Simulation summary

HfZr2TiSi3Ge (Pm) by DFT (LDA) => calculated band gap 0.00 eV
CGe2Si (R3m), (11-20) slab, slab thickness = 3.5 Å by DFT (LDA) => surface energy 0.87 J/m2
PtSeTe (P3m1), neutral Te-on-Pt antisite, 27-atom cell, from the pure elements by DFT-r2SCAN (remark: doubtful: it includes the strain energy of another functional's geometry) => formation energy 2.31 eV
ordered AlP0.5Sb0.5 (P-4m2), tin substituting for antimony, 1/8 substitution by mBJ (remark: doubtful) => net spin moment of the cell 0.350 μB, largest spin moment on one atom 0.100 μB
wurtzite InN (P63mc), C substituting for N, 1 in 18 by DFT-PBEsol => lattice constant a 3.538 Å, lattice constant c 5.743 Å, mean distance from the doped site to its 4 nearest neighbours 2.163 Å, change in volume per atom 0.433 %
AlGaO3 (R-3), (10-11) slab, slab thickness = 16.1 Å by optB88-vdW => ionization energy 7.23 eV
layered LiNbO2, (11-20) slab, slab thickness = 5.7 Å by DFT-HSE06 => electron affinity 2.38 eV
AsIn3P2 (P3m1), silicon substituting for phosphorus (site 2 of 2), 1/8 substitution by DFT-HSE06 => calculated widest gap near the Fermi level 0.878 eV, calculated gap between filled and empty levels 0.000 eV